Calculated properties

A substitutional Ni impurity at the Sr site in cubic SrTiO₃ was studied in r2SCAN with HSE06 band edges (remark: less sure for a partly filled d or f shell; the host's gap is unsure; this method missed its lab check), where its E(+/2+) - E_VBM equals 0.65 eV, its E_CBM - E(+/2+) equals 2.68 eV, its E(0/+) - E_VBM equals 1.60 eV, its E_CBM - E(0/+) equals 1.73 eV, its E(-/0) - E_VBM equals 2.82 eV and its E_CBM - E(-/0) equals 0.51 eV.

A substitutional C impurity at the In site in InN was studied in r2SCAN with HSE06 band edges + a hydrogenic model with r2SCAN's band mass (remark: an unsure finite-size correction; this method missed its lab check), where its E(0/+) - E_VBM equals 0.67 eV and its E_CBM - E(0/+) equals 0.01 eV.

Se-substitutional O in freestanding ML 1T-PtSe₂ was studied in hybrid DFT (HSE06) (remark: such values missed their lab check), where its E(-/0) - E_VBM equals 2.16 eV, its E_CBM - E(-/0) equals -0.18 eV and its absolute (0/-1) transition level (vacuum level = 0) equals -3.97 eV.

Within r2SCAN+rVV10 with HSE06 band edges + a hydrogenic model with r2SCAN's band mass, Sb on Sn's site in alpha-SnO in P4/nmm (remark: an unsure finite-size correction; this method missed its lab check) is found to have an E(0/+) - E_VBM of 0.26 eV and an E_CBM - E(0/+) of 0.01 eV.

Au on In's site in ZnInGaO4 in R3m was studied in DD-RSH-CAM (remark: spin-orbit coupling matters here, and is left out; less sure for a partly filled d or f shell; the host's gap may be too wide), where its E(+/2+) - E_VBM equals 2.11 eV, its E_CBM - E(+/2+) equals 2.35 eV, its E(0/+) - E_VBM equals 2.37 eV, its E_CBM - E(0/+) equals 2.10 eV, its E(-/0) - E_VBM equals 3.61 eV and its E_CBM - E(-/0) equals 0.86 eV.

Within dielectric-dependent range-separated hybrid r2SCAN, substitutional oxygen on the inner nitrogen sublattice of a free-standing WSi₂N₄ monolayer (remark: one charge is never the lowest in HSE06 (negative U); such values missed their lab check) is found to have an E(0/+) - E_VBM of 2.16 eV, an E_CBM - E(0/+) of 1.10 eV, an absolute (+1/0) transition level (vacuum level = 0) of -3.63 eV, an E(-/0) - E_VBM of 2.28 eV, an E_CBM - E(-/0) of 0.98 eV and an absolute (0/-1) transition level (vacuum level = 0) of -3.51 eV.

A substitutional C impurity at the N site in cubic BN (in its lowest form at each charge) was studied in DFT (r2SCAN) (remark: not checked against measurements), where its E(-/0) - E_VBM equals 0.57 eV, its pressure dependence of the (0/-1) level above EV, d(ET − EV)/dP equals 0 meV/GPa and its pressure derivative of the (0/-1) level depth below the conduction-band minimum equals 3 meV/GPa.

free-standing GaSe monolayer with Te at the Se site was studied in r2SCAN+rVV10 (remark: the carrier is lower when delocalised; such values missed their lab check), where its E(-/0) - E_VBM equals 3.01 eV, its E_CBM - E(-/0) equals -0.42 eV and its absolute (0/-1) transition level (vacuum level = 0) equals -3.07 eV.

Within r2SCAN with HSE06 band edges, a substitutional Zn impurity at the Zr site in monoclinic ZrO₂ in P2₁/c, no. 14 (remark: the host's gap may be too narrow; the carriers probably lie mostly on the host's atoms) is found to have an E(2-/0) - E_VBM of 1.27 eV and an E_CBM - E(2-/0) of 3.94 eV.

Within r2SCAN+rVV10+SOC, P_Se point defect in suspended monolayer 2H-WSe₂ (remark: a carrier spreads over the cell; such values missed their lab check) is found to have an E(-/0) - E_VBM of 0.25 eV, an E_CBM - E(-/0) of 1.16 eV and an absolute (0/-1) transition level (vacuum level = 0) of -4.84 eV.

O at an interstitial site in amorphous In-Ga-Zn oxide (In:Ga:Zn = 2:3:1 at. ratio) (at a site where it rests at charge 0 as a peroxide ion, with O bonded to In at 2.12 Å, In at 2.19 Å, and O bonded to Ga at 2.00 Å, Ga at 2.03 Å) was studied in DFT (r2SCAN) (remark: a learned potential made the glass; not checked against measurements, and a related check on crystals missed; one site in one model), where its E(2-/0) - E_VBM equals 0.62 eV.

isolated sodium adatom on an unsupported 2H-MoS₂ monolayer was studied in hybrid DFT (HSE06) (remark: a shallow level, mostly set by the cell's size; depends on the cell's size; such values missed their lab check), where its E(0/+) - E_VBM equals 1.76 eV, its E_CBM - E(0/+) equals 0.46 eV and its absolute (+1/0) transition level (vacuum level = 0) equals -4.61 eV.